Computed values

IrF4 (Fdd2), at 7.5 GPa
functional: LDA
remark: doubtful: the smearing may have much effect on the result
largest spin moment on one atom: 0.678 μB